Computed values

1. Hg1 O2 Sr1 (R-3m), at 600 K: r2SCAN lattice thermal conductivity within one 100 nm grain (a) 3.0 W/(m K), lattice thermal conductivity within one 100 nm grain (b) 3.0 W/(m K), lattice thermal conductivity within one 100 nm grain (c) 5.2 W/(m K)
2. Gd2NCl3 (Pbcn), at 300 K: r2SCAN lattice thermal conductivity within one 100 nm grain (a) 0.92 W/(m K), lattice thermal conductivity within one 100 nm grain (b) 1.2 W/(m K), lattice thermal conductivity within one 100 nm grain (c) 2.6 W/(m K)